DFT results

| formula | symmetry | case | method | remark | smallest-magnitude principal value of the ⁶⁷Zn hyperfine tensor [MHz] | ⁶⁷Zn principal hyperfine coupling constant (intermediate in magnitude) [MHz] | zinc-67 hyperfine interaction along the principal axis of strongest coupling [MHz] |
|---|---|---|---|---|---|---|---|
| beta-Ga2O3 | No. 12 | Sn–Zn defect pair (Sn_{Ga}–Zn_{Ga}), charge +1, spin 1/2, on the Ga site with 4 O at a mean 1.84 Å and the Ga site with 6 O at a mean 2.00 Å, about Cs symmetry, nucleus: Zn with 4 O at 1.87 to 2.02 Å, part of the defect, 2.02 Å from the atom with the most spin | HSE06 | the isotropic part lacks core polarization | -14.3 | -22.8 | -24.8 |
| wurtzite zinc oxide | P63mc, hexagonal | technetium dopant on a zinc site, charge +3, spin 1, about C3v symmetry, nucleus: Zn with 4 O at 1.95 to 2.09 Å, 3.45 Å from the atom with the most spin, mean of 3 alike | HSE06 | the isotropic part lacks core polarization | 2.41 | 2.53 | 3.65 |